Simulation summary

[DFT (r2SCAN)] Ni2Ge (space group Pnma, no. 62): DOS near E_F (about ±0.4 eV) = 0.441 states/eV per atom
[DFT (PBE)] Ta4Nb3C7 (space group R-3m, no. 166): DOS near E_F (about ±0.4 eV) = 0.338 states/eV per atom
[DFT (PBE)] La3Ta2N3O4 (space group I-4m2, no. 119): DOS near E_F (about ±0.4 eV) = 0.267 states/eV per atom
[DFT (r2SCAN)] GaB5N5As (space group P3m1): DOS near E_F (about ±0.4 eV) = 0.277 states/eV per atom
[DFT (PBEsol)] CrN (space group I4/mmm), at 10 GPa (remark: doubtful): DOS near E_F (about ±0.4 eV) = 0.659 states/eV per atom
[DFT (r2SCAN)] Ti3Ta5C4 (space group P3m1, no. 156): DOS near E_F (about ±0.4 eV) = 0.595 states/eV per atom
[SCAN] BaHfIr6Si4 (space group P6/mmm, no. 191): DOS near E_F (about ±0.4 eV) = 0.310 states/eV per atom
[vdW-DF-C09] Mo6PtAl (space group P-4m2, no. 115): DOS near E_F (about ±0.4 eV) = 0.736 states/eV per atom